SiH3N(CH3)2 adsorbed on Co/Si-terminated CoSi(100) precovered with 1.3 iPr-amd per nm², 1.56 nm² cell, iPr-amd: N,N'-diisopropylacetamidinate / rev-vdW-DF2 (remark: it may split as it lands) / shortest N–Si bond length between adsorbate and surface 2.01 Å / shortest Si–Co bond length between adsorbate and surface 2.20 Å / nearest-neighbour distance from adsorbate Si to surface Si 2.76 Å / shortest H–Co bond length between adsorbate and surface 1.52 Å / intramolecular C–N bond length of the adsorbed species 1.48 Å / intramolecular N–Si bond length of the adsorbed species 1.88 Å
wurtzite GaN with Li on 8.33% of the cation sites and P on 8.33% of the cation sites, stress-free, one quasi-random Ga40Li4P4N48 cell / r2SCAN+rVV10 / effective coordination number of N 3.5 / mean interatomic distance from N to its bonded neighbors 1.882 Å
the gas-phase dissociative ionization e⁻ + C3H8 → nPr⁺ (rearranged) + H + 2 e⁻, parent molecule: propane / CCSD(T)//ωB97X-D3(BJ) / reaction threshold energy from thermochemistry at 0 K 11.57 eV
monoclinic zirconium(IV) oxide (P2_1/c), germanium incorporated on the zirconium sublattice (Ge_Zr), minimum-energy configuration at every charge state / HSE06 hybrid DFT (remark: not checked against measurements) / P_min (q = 0), lowest principal value of the elastic dipole tensor Pij (P > 0 for expansion) -14.6 eV / second-largest principal component of the elastic dipole tensor for charge state 0 (positive if the defect expands the lattice) -5.0 eV / P1 in the 0 charge state (elastic dipole principal values ordered P1 ≥ P2 ≥ P3, positive for dilatation of the crystal) 1.6 eV
F interstitial at the Σ5 (310)[001] symmetric tilt GB of CsCl-structured RuAl, 1.18 at/nm² of solute / r2SCAN meta-GGA (remark: not checked against measurements) / E_seg at the most stable site vs. the same site type in bulk RuAl (negative if bound) -2.64 eV
Ir_6/β-Si3N4(0001) (bare surface), lowest-energy isomer identified, without surface reaction / HSE06+D3(BJ)//r2SCAN+rVV10 (remark: the same calculation in r2SCAN+rVV10 missed its lab check; the surface is metastable, as it has a lower form) / island binding energy per atom with respect to well-separated adatoms (> 0 if bound) 0.22 eV / per-atom atomization energy of the supported cluster, to free atoms and the bare surface 6.00 eV / splitting energy into 4-atom + 2-atom adsorbed clusters 0.05 eV
single Mn atom on freestanding 1T-PtS2 monolayer with one S vacancy in the top S layer / r2SCAN+rVV10 (remark: this method missed its lab check) / energy of the transition state for crossing the sheet, with the free atom as zero -2.05 eV / transition-state energy for passing through the sheet, relative to bulk Mn 1.40 eV / energy change from an adatom on the pristine sheet to the transition state for crossing the sheet 0.82 eV
gaseous MgF(OH)⁻, doublet, anion of: fluoro(hydroxo)magnesium / ωB97X-D3(BJ) / Mg–F interatomic distance 1.824 Å / Mg–O interatomic distance 1.877 Å / angle subtended at Mg by F and O 126 deg